crystal, case, functional, remark, polar displacement in the film's middle as a share of the bulk's (along the bulk's direction) [%], polar displacement of the cations relative to the anions in the film's middle (in-plane magnitude) [Å], polar displacement of the cations relative to the anions in the film's middle (toward the positive face) [Å]
isolated slab with 5 metal-atom layers built from bulk ferroelectric Pca21 HfO₂ in the (111) orientation, "polar axis: c, surface substitution: one O by 2 F, substitutions per face: 2, cell area: 45 Å²", r2SCAN+rVV10, not checked against measurements; it may have no barrier to the lower form; only metastable, 72, 0.209, 0.065
isolated slab with 8 metal-atom layers built from bulk ferroelectric Pca21 Hf₀.₅Zr₀.₅O₂ in the (011) orientation, "c as the polar axis, Hf layers alternating with Zr layers, 37 Å² surface cell with 2 H⁺ bound to the negative side and 2 OH⁻ to the positive side", r2SCAN+rVV10, not checked against measurements, 193, 0.386, 0.403